r²SCAN run on Y4NiS3 (space group P2/c) finished: shear modulus G = 47 GPa, Young's modulus (Y) = 118 GPa
r²SCAN run on tetragonal AgMg2AlTe4 (space group No. 121) finished: shear modulus G = 15 GPa, Young's modulus (Y) = 40 GPa
r2SCAN+rVV10 run on tetragonal Y5CuTe4 (space group No. 87) finished: shear modulus G = 36 GPa, Young's modulus (Y) = 90 GPa
r²SCAN run on Fe3CoGa (space group Cm) finished: shear modulus G = 79 GPa, Young's modulus (Y) = 204 GPa
r²SCAN run on tetragonal TiV2N (space group No. 129) finished: shear modulus G = 94 GPa, Young's modulus (Y) = 245 GPa
r2SCAN+rVV10 run on Hg2CdTe3 (space group Cc) finished: shear modulus G = 13 GPa, Young's modulus (Y) = 36 GPa
r2SCAN+U run on Rb2VO3 (space group Cmcm) finished: shear modulus G = 29 GPa, Young's modulus (Y) = 74 GPa
r²SCAN run on monoclinic Y4O (space group No. 15) finished: shear modulus G = 25 GPa, Young's modulus (Y) = 64 GPa
r²SCAN run on tetragonal W2Si (space group No. 140) finished: shear modulus G = 147 GPa, Young's modulus (Y) = 378 GPa
r2SCAN+rVV10 run on orthorhombic ordered ZnTe0.8Se0.2 (space group No. 44) finished: shear modulus G = 26 GPa, Young's modulus (Y) = 67 GPa
GGA-PBEsol run on monoclinic Y2ScTe4 (space group No. 12) finished: shear modulus G = 25 GPa, Young's modulus (Y) = 62 GPa
r²SCAN run on skutterudite CoAs3 finished: shear modulus G = 97 GPa, Young's modulus (Y) = 231 GPa
r2SCAN+rVV10 run on hexagonal perovskite Ba5Ta4O15 finished: shear modulus G = 72 GPa, Young's modulus (Y) = 183 GPa
r²SCAN run on hexagonal Sc6FeSb2 (space group No. 189) finished: shear modulus G = 46 GPa, Young's modulus (Y) = 114 GPa
r²SCAN run on BaGa2As2O7 (space group Pnma) finished: shear modulus G = 18 GPa, Young's modulus (Y) = 45 GPa
r2SCAN+rVV10 run on orthorhombic Nd3Mg4In4 (space group No. 71) finished: shear modulus G = 39 GPa, Young's modulus (Y) = 95 GPa